bare Mo(110), surface Mo atom (bonded to 10 Mo, and to C of the adsorbate; level with the adsorbate-free surface's top heavy atom; one of 2 alike) beside the adsorbed product of the step GaMe3 → GaMe2* + Me*, coverage 0.89 per nm² by r2SCAN+rVV10 (remark: the product may have lower forms) → shortest bond length Mo-Mo 2.66 Å, longest bond length Mo-Mo 3.17 Å, bond length Mo-C (to the adsorbate) 2.41 Å
5-atom Co cluster on CH3-terminated Si(111), with one CH3 per top-layer Si atom, most stable three-dimensional or standing geometry by r2SCAN+rVV10 (remark: may include a change of the surface itself; an atom lies within the surface) → shortest Co-Co distance within the cluster 2.29 Å, shortest distance to a surface H atom 1.81 Å, net Bader charge on the cluster -0.66 e, net Hirshfeld spin moment on the cluster 6.1 μB, adhesion energy against the free cluster frozen in this shape (positive if bound) 5.80 eV
InGaZnO4 (amorphous, quench rate = 270 K/ps), O atom (bonded to 2 In and 2 Ga; 3.92 Å from the defect) at an O vacancy (charge 0; the missing O was bonded to 1 In, 2 Ga and 1 Zn; nearest metals In at 1.2 Å, Ga at 1.7 Å, Ga at 2.3 Å, Zn at 2.6 Å and In at 3.6 Å) by r²SCAN (remark: such values missed their lab check; a learned potential made the glass) → quadrupole coupling C_Q of ¹⁷O -1.73 MHz, field-gradient asymmetry η 0.76
the reaction Ru(acac)3* + O* → Ru(CH3C(O)CHC(CH2)O)(acac)2* + OH* on Ru(10-11), acac: acetylacetonate by r2SCAN+rVV10//rev-vdW-DF2 (remark: this method puts whole depositions too far uphill; close to its periodic image, so may depend on the cell's size) → reaction energy (each species adsorbed separately) -0.14 eV
F atom loss from gas-phase WSF⁻ to give WS⁻ by ωB97M-V//ωB97X-D3(BJ) (remark: not checked against measurements; includes a large, rough spin-orbit shift; a ground state's spin is unsure) → dissociation energy at 0 K 6.50 eV
tBuNH2 adsorbed on bare RuAl(110), coverage 1.00 per nm², intact by vdW-DF2 (remark: the same calculation in r2SCAN+rVV10 missed its lab check) → adsorption energy (negative if bound) -0.95 eV
a-TiO2 (4.1 OH/nm²), HfCl4 adsorbed on a full inhibitor layer of acetic acid (bound by AcOH + OH* → C2H3O2* + H2O; 4.1 per nm²), less one molecule per cell,, 1.46 nm² of surface per supercell by transition-state theory on rev-vdW-DF2//r2SCAN+rVV10 (remark: not checked against measurements; one patch of a glass that a learned potential made; with estimated vibrations) → Arrhenius activation energy of molecular desorption (250 °C) 1.02 eV, log10 of the rate constant of molecular desorption in s⁻¹ (150 °C) 5.3, log10 of the rate constant of molecular desorption in s⁻¹ (250 °C) 7.6, log10 of the rate constant of molecular desorption in s⁻¹ (350 °C) 9.1
TiF2 adsorbed on the Si/Ti-terminated Ti5Si3(0001) surface by rev-vdW-DF2 (remark: the program warned about an electronic state) → shortest bond from adsorbate Ti to surface Ti 2.57 Å, shortest bond from adsorbate Ti to surface Si 2.57 Å, shortest bond from adsorbate F to surface Ti 2.04 Å, Ti-F bond length within the adsorbate 1.97 Å
the reaction CH3NHC* → CH3NC* + H* on W(110) by non-spin-polarized r2SCAN+rVV10//rev-vdW-DF2 (remark: the same calculation in rev-vdW-DF2 missed its lab check; these minima needn't be the lowest) → forward barrier from the local minimum just before the transition state 1.138 eV, reverse barrier from the local minimum just after the transition state 1.742 eV
the reaction Ru(tmm)(CO)* → Ru(CO)* + tmm* on Ru/Si-terminated CsCl-type RuSi(110), tmm: trimethylenemethane by rev-vdW-DF2 (remark: the barrier may be too low, as DFT didn't follow the whole path; DFT didn't follow the whole path) → Ru-C distance in the transition state (breaking bond) 3.58 Å, magnitude of the transition state's imaginary frequency (rigid slab) 31 cm-1, net Bader charge on the adsorbate in the transition state -1.36 e, zero-point correction to the forward barrier -0.06 eV
bare (100) face of TiN vs. amorphous SiO2 with 4.1 OH per nm², initial uptake of (benzene)(1,3-cyclohexadiene)ruthenium after the inhibitor aniline (100 Pa; a full layer wherever it stays), precursor pressure at the surface 10 Pa by transition-state theory on rev-vdW-DF2//r2SCAN+rVV10 (no better than guessing on published processes) (remark: this method missed its lab check on sticking probabilities; first steps on ideal surfaces, not a film's selectivity; one patch of a glass that a learned potential made; the limits are for a further step that takes 1 s or no time; the slab has a lower form; this approach missed its lab check on selectivity; uptake on SiO2 may be too low; uptake on TiN(100) may be too low) → lower limit of log10 of the uptake rate on TiN(100) over that on SiO2 (150 °C) -63.9, lower limit of log10 of the uptake rate on TiN(100) over that on SiO2 (250 °C) -51.6, lower limit of log10 of the uptake rate on TiN(100) over that on SiO2 (350 °C) -43.2, upper limit of log10 of the uptake rate on TiN(100) over that on SiO2 (150 °C) -60.6, upper limit of log10 of the uptake rate on TiN(100) over that on SiO2 (250 °C) -46.3, upper limit of log10 of the uptake rate on TiN(100) over that on SiO2 (350 °C) -36.5
Al0.75Sc0.25N (wurtzite), In content 12.5% of cation sites, stress-free, one Al30Sc12In6N48 SQS, most favourable unconstrained ferroelectric reversal path identified in a cell of 48 f.u. by r2SCAN+rVV10 → volume per cation site (at the transition state) 23.92 Å³, c/a ratio (at the transition state) 1.555, calculated band gap (at the transition state) 3.0 eV
a-InGaZnO (In:Ga:Zn = 1:3:6), O atom (neighbours Ga at 1.79 Å (which has 3 O), Ga at 1.83 Å (4 O), Zn at 2.10 Å (5 O); 3.11 Å from the defect) at an O vacancy (charge +1; the missing O was bonded to 1 Ga and 3 Zn; nearest metals Zn at 2.1 Å, Zn at 2.2 Å, Zn at 2.5 Å, Ga at 2.5 Å and Ga at 3.1 Å) by LAK on r2SCAN geometries (remark: not checked against measurements; a learned potential made the glass; this form is never the stable one in HSE06) → isotropic ¹⁷O hyperfine coupling -49.5 MHz, principal ¹⁷O hyperfine value (smallest in size) -36.8 MHz, principal ¹⁷O hyperfine value (middle in size) -37.0 MHz, principal ¹⁷O hyperfine value (largest in size) -74.7 MHz
fluorinated ZnO(10-10) in the wurtzite structure, 11.9×10¹⁴ F/cm², ligand transfer F* + Al(C2H5)3 → C2H5* + AlF(C2H5)2, which hands C2H5 to a top Zn atom (originally bonded to 4 F and 1 O), periodic surface cell, 1.34 nm² in area by r2SCAN+rVV10 (remark: this method missed its lab check on barriers; a higher saddle may lie on the way; a lower path may exist; a structure isn't fully relaxed; its electronic state is in doubt; the surface is metastable, as it has a lower form) → activation barrier (from the adsorbed state) 0.14 eV
the reaction Mo((CH3)3CN)2(N(CH3)2)2* → Mo(CH3C(CH2)(CH3)N)((CH3)3CN)(N(CH3)2)2* + H* on Mo/N-terminated β-Mo2N(001) by rev-vdW-DF2 (remark: this method puts whole depositions too far uphill) → reaction energy (each species adsorbed separately) -0.19 eV
W native oxide, modeled as a-WO3 with 4.1 OH/nm², reaction Ru(tmm)(CO)3 → Ru(tmm)(CO)2* + CO (Ru(tmm)(CO)3 = tricarbonyl(trimethylenemethane)ruthenium) at a full inhibitor layer of acetic acid (bound by AcOH + OH* → C2H3O2* + H2O; 3.4 per nm²), 1.46 nm² of surface per supercell by rev-vdW-DF2//r2SCAN+rVV10 (remark: not checked against measurements; one patch of a glass that a learned potential made) → reaction energy (from the separated reactants to the adsorbed products) 0.70 eV, reaction energy (from the separated reactants to the separated products) 0.95 eV
gaseous Ni(OMe), name: methoxonickel by ωB97M-V//ωB97X-D3(BJ) (remark: not checked against measurements; a ground state's spin is unsure; an electronic state is unsure) → adiabatic electron affinity 1.14 eV
amorphous oxide of Ga and Zn in the atomic ratio 1:1, Ga atom (with a share of the trapped electrons; neighbours O at 1.82, 1.88 and 1.91 Å; nearest metal Zn at 2.57 Å; 1.77 Å from the defect) at an O vacancy (charge 0; the missing O was bonded to 2 Ga and 2 Zn; nearest metals Zn at 1.7 Å, Ga at 1.8 Å, Ga at 1.8 Å, Zn at 2.6 Å and Zn at 3.1 Å) by HSE06 on r2SCAN geometries (remark: such values missed their lab check; a learned potential made the glass) → quadrupole coupling C_Q of ⁷¹Ga -12.3 MHz, field-gradient asymmetry η 0.46
(2×1)-reconstructed Ge(100) with each dimer atom capped by a single H compared with amorphous SiO2 bearing 4.1 OH/nm², initial uptake of PCl3 with no inhibitor, precursor pressure at the surface 10 Pa by transition-state theory on r2SCAN+rVV10 (no better than guessing on published processes) (remark: this method missed its lab check on sticking probabilities; first steps on ideal surfaces, not a film's selectivity; one patch of a glass that a learned potential made; the limits are for a further step that takes 1 s or no time; the slab has a lower form; this approach missed its lab check on selectivity; uptake on H-terminated Ge may be too low) → lower limit of log10 of the uptake rate on H-terminated Ge over that on SiO2 (400 °C) -7.7, lower limit of log10 of the uptake rate on H-terminated Ge over that on SiO2 (500 °C) -8.4, lower limit of log10 of the uptake rate on H-terminated Ge over that on SiO2 (600 °C) -8.9, upper limit of log10 of the uptake rate on H-terminated Ge over that on SiO2 (400 °C) 0.3, upper limit of log10 of the uptake rate on H-terminated Ge over that on SiO2 (500 °C) 0.3, upper limit of log10 of the uptake rate on H-terminated Ge over that on SiO2 (600 °C) 0.3
the Σ37 (743)[-111] symmetric tilt grain boundary in fcc Al by PBEsol (remark: not checked against measurements) → work of separation 1.72 J/m²
Si-N bond breaking by HF2⁻(aq) in SiCN modeled as a Si(OH)3-NHSi(CH3)3 cluster, 3 extra explicit H2O, [etchant] = 1 M, associative pathway by ωB97M-V/SMD//B3LYP-D4 (remark: this method missed its lab check) → electronic energy of the reactant complex relative to the separated reactants -54.9 kJ/mol, electronic energy of the first transition state relative to the separated reactants (Si-F forms) -37.8 kJ/mol, electronic energy of the intermediate relative to the separated reactants (adduct) -91.6 kJ/mol, electronic energy of the second transition state relative to the separated reactants (Si-N breaks) -76.3 kJ/mol, electronic energy of the product complex relative to the separated reactants -99.9 kJ/mol
Si-alloyed SrHfO3 perovskite with 1 Si on the Hf sublattice per 8 formula units, fully relaxed, space group R-3, pseudocubic a ≤ b ≤ c, single-domain response at constant strain, 0 K by PBEsol (remark: the same calculation in r2SCAN+rVV10 missed its lab check) → lowest principal static permittivity 31.1, middle principal static permittivity 31.1, highest principal static permittivity 54.6
Mg-doped monoclinic ZrO2 (P21/c) with Mg on 3.12% of cation sites and charge-compensating vacancies on 1.56% of O sites, in-plane lattice fixed to the polar phase's (111) plane at -1% biaxial strain, most stable orientation of this phase, one Zr31MgO63 special quasirandom structure by PBEsol (remark: not checked against measurements; the monoclinic phase is strongly distorted) → energy relative to the polar Pca21 film 17.5 meV per formula unit
cubic Y2O3 (Ia-3), interstitial Mo by DD-RSH-CAM (remark: a lower state may be missing; less sure for a partly filled d or f shell; the host's gap may be too wide; this method missed its lab check) → transition level above valence band (+5/+4) 1.73 eV, transition level below conduction band (+5/+4) 5.35 eV, transition level above valence band (+4/+3) 2.36 eV, transition level below conduction band (+4/+3) 4.72 eV, transition level above valence band (+3/+2) 4.16 eV, transition level below conduction band (+3/+2) 2.92 eV
(111)-stacked superlattice of MgO and BeO, both in the sodium chloride structure, 4 cation planes alternating with 2, at zero stress, P1 space group, pseudo-cubic axes ordered a ≤ b ≤ c by r2SCAN+rVV10 (remark: this method missed its lab check; the rock-salt cell is partly reconstructed; functionals give different space groups) → soft-mode frequency along a 60 cm-1, soft-mode frequency along b 60 cm-1, soft-mode frequency along c 214 cm-1, soft-mode share of the ionic permittivity along a 0.12, soft-mode share of the ionic permittivity along b 0.12, soft-mode share of the ionic permittivity along c 0.13
gas-phase reaction BCl3 + HI → BCl2I + HCl by transition-state theory with Eckart tunneling on PW6B95-D3(BJ)//ωB97X-D3(BJ) (remark: the same calculation in ωB97M-V missed its lab check on rates) → log10 of the rate constant in cm³ molecule⁻¹ s⁻¹ (100 °C, high-pressure limit) -27.0, log10 of the rate constant in cm³ molecule⁻¹ s⁻¹ (200 °C, high-pressure limit) -23.9, log10 of the rate constant in cm³ molecule⁻¹ s⁻¹ (300 °C, high-pressure limit) -21.9, log10 of the rate constant in cm³ molecule⁻¹ s⁻¹ (400 °C, high-pressure limit) -20.5
the gas-phase dissociative electron attachment e⁻ + PO2I → PO2⁻ + I by PBE0-D3(BJ)//ωB97X-D3(BJ) (remark: not checked against measurements) → thermochemical threshold energy at 0 K -0.99 eV
HfBr4 on O-terminated TiN(111), with 1 ML O in the next-layer N sites and 1/3 of the O atoms capped by H, not dissociated, surface concentration 1.08E14 cm-2 by r2SCAN+rVV10 (remark: an idealized termination) → deformation energy of the surface 0.76 eV, deformation energy of the adsorbate 2.61 eV, interaction energy of the deformed adsorbate and surface -4.76 eV, nonlocal dispersion term of the adsorption energy -0.67 eV, zero-point energy change on adsorption 0.02 eV, highest harmonic wavenumber of the adsorbate 232 cm-1
isolated neutral Xe–Tl atom pair, lowest-energy state found, with respect to the isolated atoms by scalar-relativistic ωB97M-V (remark: not checked against measurements) → interaction energy (0.4 Å apart) 9229.1 eV, interaction energy (0.45 Å apart) 6487.0 eV, interaction energy (0.5 Å apart) 4720.1 eV, interaction energy (0.6 Å apart) 2655.7 eV, interaction energy (0.7 Å apart) 1550.0 eV, interaction energy (0.8 Å apart) 950.6 eV
uncovered (111) face of CoSi2 with a terminal silicon–cobalt–silicon trilayer, surface Co atom (bonded to 7 Si, and to C of the adsorbate; 0.3 Å below the adsorbate-free surface's top heavy atom) beside intact adsorbed W(CO)6, coverage = 0.91/nm2 by RPBE ΔSCF on r2SCAN+rVV10 geometries (remark: its lab check passed, but had no case like this; partly dissociated, with a bond stretched by over 18%; its calibration, in a metal, may not carry over; at best metastable, as a reacted form is lower) → core-level Co 2p3/2 binding energy (from the Fermi level, calibrated to one measured line) 779.10 eV
fifth transition state in the aqueous cleavage of the Ti-O bond of Ti(OH)2F-OTi(OH)3 (a cluster model of TiO2) by H2O2 (keeping its O-O bond), 3 further explicit waters, etchant at 1 mol/L, a path on which the metal first binds the new group; at this point: Ti-O breaks by ωB97M-V/SMD//B3LYP-D4 → Ti-O Wiberg bond order (bond to the leaving group) 0.08, intrinsic atomic orbital charge on the central Ti 1.49 e, intrinsic atomic orbital charge on the leaving O -0.81 e
AlV2C (P63/mmc), 1/3[11-20](0001) slip, d = 2.16 Å between the atomic planes on either side of the cut by PBEsol on r2SCAN geometries (remark: not checked against measurements) → unstable stacking fault energy (also relaxed sideways) 1011 mJ/m²